Calculated properties

In the lab, KNbO3 (Amm2) shows an electronic permittivity of 4.5 (single crystal, at 1060 nm, square of refractive index at 1.06 um) and a refractive index of 2.3. In the lab, KNbO3 (orthorhombic, Amm2) shows a size of the birefringence of 0.1323 (single crystal, at 1064 nm). Within GGA-PBE, rhombohedral potassium niobate (R3m) is found to have a lowest ω_opt(Γ) (< 0 if imaginary) of 173.7 1/cm, an average high-frequency dielectric constant of 5.122, a n_avg (long-wavelength limit, mean over directions) of 2.263 and an optical birefringence (extraordinary minus ordinary) of -0.125.

Within AM05, Y2OTe2 (P-6m2) (+1% uniaxial strain along [0001]) is found to have a calculated bandgap of 0.37 eV.

orthorhombic GeAs₂S₂Te₂ (Imm2) was studied in LDA, where its enthalpy of formation equals -0.03 eV/atom.

In the lab, Bi2O3 (P21/c) shows a formation enthalpy of -138 kcal/mol (298 K). Bi2O3 (P42/mcm) was studied in GGA-PBEsol, where its enthalpy of formation equals -1.15 eV/atom.

Within HSE06@PBE, zinc-blende SiGe (F-43m) is found to have a calculated min. direct gap of 2.016 eV.

Within GGA-PBEsol, hexagonal chromium monosilicide (P6₃/mmc) (spins alternating (11-20) planes) is found to have a density of states within about 0.4 eV of the Fermi energy of 0.893 states/eV per atom and a max. atomic spin moment ms of 1.237 Bohr magnetons.

Within GGA-PBEsol, Pb2TiBiO6 (Fm-3m) (at 4 GPa) is found to have a density of states within about 0.2 eV of the Fermi energy of 0.200 states/eV per atom.

B2 lithium auride (+2% biaxial strain in the (111) plane) was studied in GGA-PBEsol, where its average volume per atom equals 14.7 Å³/atom.

Within GFN1-xTB (tight binding), rhombohedral hafnium titanium vanadium nitride (HfTi₂V₂N₅) (R3̄m) (-1.6% uniaxial strain along [0001]) (remark: doubtful: it relaxed to a cell whose proportions differ from the given one's by over 8%) is found to have an average volume per atom of 8.5 Å³/atom.

WS3 (Pm-3m) was studied in r²SCAN, where its unit-cell parameter a equals 4.666 angstrom, its theoretical density equals 4.577 g/cm3, its average nearest-neighbor distance ⟨dNN⟩ equals 2.333 angstrom, its distance from tungsten to the closest atom in its first coordination shell equals 2.333 angstrom and its longest W–neighbour distance in the first coordination sphere equals 2.333 angstrom.

Within LDA, cubic manganese nickel silicide (MnNi₂Si) (Fm3̄m) is found to have a net magnetic moment μ of 0.88 μB per atom.

Within r²SCAN, rhombohedral aluminium fluoride is found to have a Hill shear modulus of 70.56 GPa, an E_VRH of 141.6 GPa, a second-order elastic constant C11 of 122.9 GPa, a second-order elastic constant C12 of -43.58 GPa and a second-order elastic constant C13 of 36.76 GPa.

Within SevenNet-0 (machine-learned potential), Ba2TeO5 (C2/c) is found to have an average volume per atom of 16.7 Å³/atom.

Within GGA-PBEsol, tetragonal barium bismuth vanadium oxide (Ba₂BiVO₆) (I4/m) is found to have a direction-averaged hole mass mh (harmonic mean) of 0.309 m0.

orthorhombic ordered AlAs₀.₅Sb₀.₅ (C222) (-4.5% uniaxial strain along [100], other dimensions held) was studied in LAK, where its calculated min. direct gap equals 1.666 eV.

monoclinic yttrium scandium aluminum nitride (YScAlN₃) (P2₁) was studied in GGA-PBE, where its average volume per atom equals 13.9 Å³/atom.

Within GGA-PBE, MgZn4O5 (Cm) (-2.4% biaxial strain in the (100) plane) (remark: doubtful: the differences between the cells may be largely numerical noise or rounding) is found to have a direction-averaged hole mass mh (harmonic mean) of 0.548 m0.

hexagonal yttrium gallium nitride (Y₇GaN₈) (P6̄m2) was studied in LAK, where its direction-averaged hole mass mh (harmonic mean) equals 0.387 m0.

Within PET-MAD-S 1.6 (machine-learned potential), rhombohedral B₄NPSb₂ (R3m) is found to have an enthalpy of formation of 0.39 eV/atom.

Within PBE+D3(BJ), orthorhombic AlB₃N₄ (Imm2) (at 1.5 GPa) is found to have a longest Al–neighbour distance in the first coordination sphere of 1.696 angstrom and a (V − V0)/V0 of -3.952 %.

tetragonal Cd₃SnS₂Te₂ (P4/mmm) was studied in PET-OMat-S (machine-learned potential), where its enthalpy of formation equals -0.32 eV/atom.

Within GGA-PBEsol, orthorhombic ordered W₀.₇₅Mo₀.₂₅C (Imm2) (+0.75% uniaxial strain along [100]) is found to have a density of states within about 0.2 eV of the Fermi energy of 0.165 states/eV per atom, a strain-induced change in total energy of 0.889 meV atom⁻¹ and a longitudinal stress in uniaxial tension (+) or compression (−) of 4.503 GPa.

trigonal vanadium tin telluride (VSnTe₄) (P3m1) was studied in PBE+D3(BJ), where its average volume per atom equals 27.7 Å³/atom.

Within r²SCAN, cubic titanium monosilicide (F4̄3m) is found to have an average volume per atom of 24.3 Å³/atom.